Computed values

Q: What does DFT (r2SCAN) give for Ba₂TaNbO₆ (space group #225)?
A: The interband imaginary permittivity ε″ at 3 eV is 0.39 and the interband imaginary permittivity ε″ at 5 eV is 1.4.

Q: What does r2SCAN+U give for Ba₂CuMgMn₂F₁₄ (space group #2)?
A: The slope of E_g versus pressure is -19.4 meV/GPa, the calculated volume deformation potential of the band gap a_V is 1.07 eV, the calculated dE_g^dir/d ln V is 1.07 eV, the logarithmic derivative of the magnetic moment with respect to volume is 0.04 and the bulk modulus is 55.2 GPa.

Q: What does DFT (r2SCAN) give for Sc2Co (space group I4/mmm)?
A: The bulk modulus is 76 GPa.

Task: estimate the DFT (r2SCAN) result for Y₂Co₁₅Al₂ (space group #166).
Answer: bare plasma frequency ω_pl 3.57 eV, root-mean-square Fermi velocity 3.02 ×10⁵ m/s, bulk resistivity × electron mean free path 15.7 ×10⁻¹⁶ Ω m², ħω_p,min 3.37 eV, largest intraband plasma frequency 3.94 eV and ρ × λ (best axis) 14.4 ×10⁻¹⁶ Ω m²

Task: estimate the r2SCAN+rVV10 result for Rb₃Tm₃NpS₈ (space group #166).
Answer: Np–S nearest-neighbor distance 2.71 Å, Tm–S nearest-neighbor distance 2.71 Å and Rb–S nearest-neighbor distance 3.31 Å

Task: estimate the DFT (r2SCAN) result for Sr₂La₂MgTi₃O₁₂ (space group #1).
Answer: energy spacing of the two uppermost valence bands 0.07 eV

Task: estimate the r2SCAN+rVV10 result for C₈H₁₆LiNO (space group #2).
Answer: calculated band gap E_g 3.13 eV

Task: estimate the r2SCAN+U+rVV10 result for RbMnInCl4 (space group P21/m).
Answer: site-averaged Mn spin moment (incl. induced contributions) 5 Bohr magnetons

Task: estimate the DFT (r2SCAN) result for AlSb₂O₆ (space group #150).
Answer: reflectance at a wavelength of 450 nm 11 %, reflectance at a wavelength of 550 nm 12 %, reflectance at a wavelength of 633 nm 7 % and reflectance at a wavelength of 650 nm 7 %

Task: estimate the DFT (r2SCAN) result for La₂Ru₃ (space group #43).
Answer: interband ε_2 averaged over 800–2500 nm 46

Q: What does DFT (r2SCAN) give for La₃GdN₄ (space group #1)?
A: The electron density-of-states effective mass is 1.3 m_0, the effective DOS N_c (T = 300 K) is 3.5e+19 cm⁻³, the CB1–CB2 separation within the CBM spin channel is 0.08 eV, the opposite-spin CB edge relative to the overall CB minimum is 0.04 eV, the hole mass is 0.79 m_0 and the density of states effective mass of holes is 0.99 m_0.

Q: What does r2SCAN+SOC give for Cs₆Br₂ClF₃ (space group #12)?
A: The spin-orbit-induced spin splitting in the valence band is 0.00 meV, the α (VB spin splitting) is 0.00 eV Å, the SOC-induced conduction-band spin splitting is 0.00 meV and the conduction band spin splitting parameter α_c is 0.00 eV Å.

Q: What does r2SCAN+SOC give for Ba₅O₄(OH)₂ (space group #164)?
A: The spin-orbit-induced spin splitting in the valence band is 0.00 meV, the α (VB spin splitting) is 0.00 eV Å, the SOC-induced conduction-band spin splitting is 0.00 meV and the conduction band spin splitting parameter α_c is 0.00 eV Å.

Q: What does DFT (r2SCAN) give for Ba2CaAg2 (space group P4/mbm)?
A: The average volume per atom is 36.8 Å³ per atom.

Q: What does r2SCAN+U+rVV10 give for CdCl2-type nickel iodide (space group #166)?
A: The absolute value of eQV_zz/h at the iodine nucleus is 131 MHz and the frequency of the uppermost I NQR line is 39.3 MHz.

Task: estimate the r2SCAN+rVV10 result for magnesium telluride (space group #166).
Answer: effective mass of electrons 0.39 m_0

Q: What does r2SCAN+rVV10 give for Ag₃AsSe₄ (space group #121)?
A: The principal component of the electric field gradient at the arsenic site is 0.35 ×10²¹ V/m², the arsenic electric field gradient (EFG) asymmetry parameter is 0.00, the absolute value of eQV_zz/h at the arsenic nucleus is 2.65 MHz, the frequency of the uppermost As NQR line is 1.33 MHz, the principal component of the electric field gradient at the selenium site is 45.1 ×10²¹ V/m² and the selenium electric field gradient (EFG) asymmetry parameter is 0.05.

Task: estimate the DFT (r2SCAN) result for tetragonal Nd₂MoO₆ (space group #142).
Answer: average Bader volume of Nd 16.5 Å^3, average Bader volume of Mo 9.8 Å^3 and average Bader volume of O 14.3 Å^3

Task: estimate the DFT (r2SCAN) result for B3AsO6 (space group C2/c).
Answer: average volume per atom 10.2 Å³ per atom

Task: estimate the r2SCAN+rVV10 result for Ce₅Sb₃ (space group #193).
Answer: net spin magnetic moment including spin–orbit interaction 3.95 μB per formula unit

Task: estimate the DFT (r2SCAN) result for La₂MgInN (space group #123).
Answer: number of electrons in occupied 5d states per La atom 2.0, barycentre of the filled part of the La 5d band referenced to the Fermi energy -2.07 eV, number of electrons in occupied 4f states per La atom 0.2, barycentre of the filled part of the La 4f band referenced to the Fermi energy -1.77 eV, number of electrons in occupied 5s states per In atom 1.2 and barycentre of the filled part of the In 5s band referenced to the Fermi energy -5.24 eV

Task: estimate the DFT (r2SCAN) result for Rh₅Te₈ (space group #164).
Answer: number of electrons in occupied 4d states per Rh atom 8.4, barycentre of the filled part of the Rh 4d band referenced to the Fermi energy -2.76 eV, number of electrons in occupied 5s states per Te atom 1.8, barycentre of the filled part of the Te 5s band referenced to the Fermi energy -11.78 eV, number of electrons in occupied 5p states per Te atom 4.0 and barycentre of the filled part of the Te 5p band referenced to the Fermi energy -3.57 eV

Q: What does r2SCAN+SOC give for LiBH₂ (space group #8)?
A: The spin-orbit-induced spin splitting in the valence band is 0.00 meV and the SOC-induced conduction-band spin splitting is 0.00 meV.

Task: estimate the DFT (r2SCAN) result for SrFeRuAs₂ (space group #119).
Answer: average Bader charge of Sr 1.44 e, average Bader charge of Fe 0.53 e, average Bader charge of Ru -0.28 e and average Bader charge of As -0.84 e

Q: What does DFT (r2SCAN) give for AgPdO₂ (space group #47) (remark: metallic, and in good metals electrons carry most of the heat)?
A: The electronic thermal conductivity from the Wiedemann–Franz law at 300 K is 17 W/m·K, the ratio of bulk modulus to shear modulus is 6.44, the longitudinal sound velocity is 4.68 km/s, the transverse elastic wave velocity v_t is 1.68 km/s, the average sound velocity is 1.91 km/s, the T_D is 238 K and the κ_ph,min is 0.78 W/m·K.

Q: What does DFT (r2SCAN) give for MgRh6SiSb3 (space group P-6m2)?
A: The stiffness coefficient c11 is 213 GPa, the stiffness coefficient c12 is 180 GPa, the stiffness coefficient c13 is 134 GPa, the stiffness coefficient c33 is 232 GPa and the stiffness coefficient c44 is 61.6 GPa.

Q: What does DFT (r2SCAN) give for TiV2Mn3 (space group P4/mmm)?
A: The absolute value of eQV_zz/h at the vanadium nucleus is 0.312 MHz and the frequency of the uppermost V NQR line is 0.067 MHz.

Q: What does DFT (r2SCAN) give for Ra2GdNbO6 (space group Fm-3m)?
A: The effective density of states in the valence band at 300 K is 1.6e+20 cm⁻³, the spacing between the uppermost valence band and the next one of like spin is 0.00 eV and the separation of the valence-band edges of the two spin channels is 0.11 eV.

Task: estimate the DFT (r2SCAN) result for LaNi₄Pd (space group #65).
Answer: number of electrons in occupied 4d states per Pd atom 9.3 and barycentre of the filled part of the Pd 4d band referenced to the Fermi energy -3.38 eV

Task: estimate the DFT (r2SCAN) result for Cs₂AgF₆ (space group #139).
Answer: average Bader charge of Cs 0.94 e, average Bader charge of Ag 1.76 e and average Bader charge of F -0.61 e

Task: estimate the DFT (r2SCAN) result for Y2MgSnO6 (space group R3).
Answer: stiffness coefficient c11 274 GPa, stiffness coefficient c12 131 GPa, stiffness coefficient c13 72.7 GPa, stiffness coefficient c33 158 GPa, stiffness coefficient c44 70.4 GPa and stiffness coefficient c14 6.5 GPa

Task: estimate the r2SCAN+rVV10 shifted to the HSE06 gap result for KGdSe4 (space group P4/nbm).
Answer: calculated onset energy in excess of the band gap E_g 1.03 eV, direct optical absorption onset E_onset at 10 μm⁻¹ 2.72 eV, absorption coefficient at 589 nm from direct transitions 0.00 per μm and theoretical maximum power conversion efficiency of a 0.5 μm thick solar cell from direct absorption 7.8 %